DFT results

r2SCAN meta-GGA predicts that a H_i center in Ta5N6 (space group P6_3/mcm) (under 1 bar of H2, if no compound forms) (remark: not checked against measurements; the real crystal is probably full of vacancies, unlike this ideal one) has a log₁₀ solubility of H (H/host atomic ratio) at 100 °C of -14.0, a log₁₀ solubility of H (H/host atomic ratio) at 400 °C of -9.5 and a log₁₀ solubility of H (H/host atomic ratio) at 800 °C of -7.5.